Calculated properties

Crystal  System  Functional  Result
CO adsorbed on the Cl-precovered (2.4 nm⁻²), Si-terminated (112) surface of tetragonal MoSi2  slab cell with a surface area of 1.65 nm²  rev-vdW-DF2  net adsorbate charge (Bader partitioning of the electron density) -0.42 e; change in surface work function after adsorption 0.04 eV; highest unscaled harmonic adsorbate frequency ω_max 1904 cm⁻¹
NH2 adsorbate on a clean GaN(10-10) substrate  adsorbed without dissociation, 1.01/nm²  r²SCAN+rVV10  Bader net charge on the adsorbed molecule or its fragments -0.50 e; VL shift upon adsorption -0.61 eV; magnitude of the net Hirshfeld spin moment on the adsorbate 0.01 μ_B